ScVCl6 (space group P-31c) by Boltzmann equation in the hybrid HSE06+D3 -> share of the lattice thermal conductivity that is tunnelling between modes at 300 K by the Boltzmann equation in HSE06 6.97 %, mean width of the phonons, as a share of their frequency, at 300 K by the Boltzmann equation in HSE06 2.25 %
Zn2GeSiAs4 (space group I-4) by Boltzmann equation in the hybrid HSE06 -> share of the lattice thermal conductivity that is tunnelling between modes at 300 K by the Boltzmann equation in HSE06 0.52 %, ratio of the best direction's lattice thermal conductivity to the worst's at 300 K by the Boltzmann equation in HSE06 1.01, lattice thermal conductivity in its worst direction at 300 K by the Boltzmann equation in HSE06 19.16 W/(m K), mean width of the phonons, as a share of their frequency, at 300 K by the Boltzmann equation in HSE06 0.55 %, mean lattice thermal conductivity in HSE06 at 300 K 19.2 W/(m K)
brownmillerite Ca2Al2O5 by Boltzmann equation in the hybrid HSE06 -> share of the lattice thermal conductivity that is tunnelling between modes at 300 K by the Boltzmann equation in HSE06 18.34 %, ratio of the best direction's lattice thermal conductivity to the worst's at 300 K by the Boltzmann equation in HSE06 1.32, lattice thermal conductivity in its worst direction at 300 K by the Boltzmann equation in HSE06 4.26 W/(m K), mean width of the phonons, as a share of their frequency, at 300 K by the Boltzmann equation in HSE06 3.65 %, mean lattice thermal conductivity in HSE06 at 300 K 4.92 W/(m K)
chalcopyrite ZnSiAs2 by Boltzmann equation in the hybrid HSE06 -> share of the lattice thermal conductivity that is tunnelling between modes at 300 K by the Boltzmann equation in HSE06 0.76 %, ratio of the best direction's lattice thermal conductivity to the worst's at 300 K by the Boltzmann equation in HSE06 1.03, lattice thermal conductivity in its worst direction at 300 K by the Boltzmann equation in HSE06 20.70 W/(m K), mean width of the phonons, as a share of their frequency, at 300 K by the Boltzmann equation in HSE06 0.48 %, mean lattice thermal conductivity in HSE06 at 300 K 21.06 W/(m K) [expt.: thermal conductivity = 0.14 W/(cm K) (300 K)]
wurtz-stannite Cu2CdSiSe4 by Boltzmann equation in the hybrid HSE06 -> share of the lattice thermal conductivity that is tunnelling between modes at 300 K by the Boltzmann equation in HSE06 4.25 %, ratio of the best direction's lattice thermal conductivity to the worst's at 300 K by the Boltzmann equation in HSE06 1.43, lattice thermal conductivity in its worst direction at 300 K by the Boltzmann equation in HSE06 2.30 W/(m K), mean width of the phonons, as a share of their frequency, at 300 K by the Boltzmann equation in HSE06 3.66 %, mean lattice thermal conductivity in HSE06 at 300 K 2.9 W/(m K)
Zn2GeSiN4 (space group Pmn21) by Boltzmann equation in the hybrid HSE06 -> share of the lattice thermal conductivity that is tunnelling between modes at 300 K by the Boltzmann equation in HSE06 0.33 %, ratio of the best direction's lattice thermal conductivity to the worst's at 300 K by the Boltzmann equation in HSE06 1.26, lattice thermal conductivity in HSE06 at 300 K in the worst direction 50.6 W/(m K), mean width of the phonons, as a share of their frequency, at 300 K by the Boltzmann equation in HSE06 0.56 %, mean lattice thermal conductivity at 300 K by the Boltzmann equation in HSE06 58.43 W/(m K)
monoclinic Bi2O3 by Boltzmann equation in the hybrid HSE06 -> share of the lattice thermal conductivity that is tunnelling between modes at 300 K by the Boltzmann equation in HSE06 19.45 %, mean width of the phonons, as a share of their frequency, at 300 K by the Boltzmann equation in HSE06 3.92 %, mean lattice thermal conductivity at 300 K by the Boltzmann equation in HSE06 1.77 W/(m K), mean lattice thermal conductivity in HSE06 at 300 K in grains of 20 nm 1.15 W/(m K)
GaSiO3 (space group P-31m) by Boltzmann equation in the hybrid HSE06 -> share of the lattice thermal conductivity that is tunnelling between modes at 300 K by the Boltzmann equation in HSE06 1.01 %, ratio of the best direction's lattice thermal conductivity to the worst's at 300 K by the Boltzmann equation in HSE06 1.65, lattice thermal conductivity in its worst direction at 300 K by the Boltzmann equation in HSE06 30.97 W/(m K), mean width of the phonons, as a share of their frequency, at 300 K by the Boltzmann equation in HSE06 0.71 %, mean lattice thermal conductivity at 300 K by the Boltzmann equation in HSE06 44.29 W/(m K), mean lattice thermal conductivity in HSE06 at 300 K in grains of 20 nm 6.59 W/(m K)
alpha-Fe2SiO4 by Boltzmann equation in the hybrid HSE06 -> share of the lattice thermal conductivity that is tunnelling between modes at 300 K by the Boltzmann equation in HSE06 14.90 %, mean width of the phonons, as a share of their frequency, at 300 K by the Boltzmann equation in HSE06 3.22 %
cristobalite-type PON (space group I212121) by Boltzmann equation in the hybrid HSE06 -> share of the lattice thermal conductivity that is tunnelling between modes at 300 K by the Boltzmann equation in HSE06 0.41 %, ratio of the best direction's lattice thermal conductivity to the worst's at 300 K by the Boltzmann equation in HSE06 1.25, lattice thermal conductivity in its worst direction at 300 K by the Boltzmann equation in HSE06 42.41 W/(m K), mean width of the phonons, as a share of their frequency, at 300 K by the Boltzmann equation in HSE06 0.73 %, mean lattice thermal conductivity in HSE06 at 300 K 48.4 W/(m K)
8H-ZnS by Boltzmann equation in the hybrid HSE06 -> share of the lattice thermal conductivity that is tunnelling between modes at 300 K by the Boltzmann equation in HSE06 1.44 %, ratio of the best direction's lattice thermal conductivity to the worst's at 300 K by the Boltzmann equation in HSE06 1.34, lattice thermal conductivity in its worst direction at 300 K by the Boltzmann equation in HSE06 23.70 W/(m K), mean width of the phonons, as a share of their frequency, at 300 K by the Boltzmann equation in HSE06 1.92 %, mean lattice thermal conductivity in HSE06 at 300 K 29.0 W/(m K) [expt.: ZnS (phase not stated): thermal conductivity = 0.27 W/(cm K), or 27 W/(m K) (300 K, pulse method)]
BeSiP2 (space group I-42d) by Boltzmann equation in the hybrid HSE06 -> share of the lattice thermal conductivity that is tunnelling between modes at 300 K by the Boltzmann equation in HSE06 0.39 %, ratio of the best direction's lattice thermal conductivity to the worst's at 300 K by the Boltzmann equation in HSE06 1.05, lattice thermal conductivity in its worst direction at 300 K by the Boltzmann equation in HSE06 136.34 W/(m K), mean width of the phonons, as a share of their frequency, in HSE06 at 300 K 0.2 %, mean lattice thermal conductivity in HSE06 at 300 K 138.65 W/(m K)